## NbSeI₃ in C2/c, phosphorus-for-selenium substitution (P_Se), 1/8 substitution
HISS results
theoretical maximum gap around the Fermi energy: 1.351 eV
theoretical gap between the highest occupied and lowest unoccupied levels: 1.351 eV
total spin magnetic moment of the cell: 1 Bohr magnetons
largest on-site spin moment: 0.400 Bohr magnetons

## In₃AlP₂As₂ in Amm2, germanium-for-arsenic substitution (Ge_As), 1/8 substitution
r2SCAN results
theoretical maximum gap around the Fermi energy: 0.820 eV
theoretical gap between the highest occupied and lowest unoccupied levels: 0.000 eV

## CsYSnCl₆ in P312, selenium-for-chlorine substitution (Se_Cl), x_Se = 16.7%
r2SCAN0 results
theoretical maximum gap around the Fermi energy: 2.766 eV
theoretical gap between the highest occupied and lowest unoccupied levels: 1.808 eV
total spin magnetic moment of the cell: 1 Bohr magnetons
largest on-site spin moment: 0.265 Bohr magnetons

## Ga₃P₂As in Pmn2₁, antimony-for-arsenic substitution (Sb_As), 1/4 substitution
PBEsol0 results
theoretical maximum gap around the Fermi energy: 2.255 eV
theoretical gap between the highest occupied and lowest unoccupied levels: 2.255 eV

## thortveitite-type indium germanate in C2/m, silicon-for-germanium substitution (Si_Ge), x_Si = 25%
HSE06 results
theoretical maximum gap around the Fermi energy: 4.065 eV
theoretical gap between the highest occupied and lowest unoccupied levels: 4.065 eV
lab value: undoped In2Ge2O7 (C2/m): band gap 4.43 eV

## Ba₃Fe₃Si₂NbO₁₄ in P321, germanium-for-silicon substitution (Ge_Si), 1/4 substitution
HISS results
remark: not the ground state
theoretical maximum gap around the Fermi energy: 4.521 eV
theoretical gap between the highest occupied and lowest unoccupied levels: 4.521 eV
total spin magnetic moment of the cell: 30 Bohr magnetons
largest on-site spin moment: 4.064 Bohr magnetons

## YGaF6 in Fm-3m, Lu substituting for Y, 1 in 8
PBEsol results
theoretical maximum gap around the Fermi energy: 6.400 eV
theoretical gap between the highest occupied and lowest unoccupied levels: 6.400 eV

## CaPdF₅ in C2/c, oxygen-for-fluorine substitution (O_F) (site 1 of 3), x_O = 3.33%
HISS results
remark: doubtful: a hybrid seldom loses a moment, so this one has probably kept a false state from its start
theoretical maximum gap around the Fermi energy: 1.131 eV
theoretical gap between the highest occupied and lowest unoccupied levels: 0.000 eV
total spin magnetic moment of the cell: 0.000 Bohr magnetons
largest on-site spin moment: 0.725 Bohr magnetons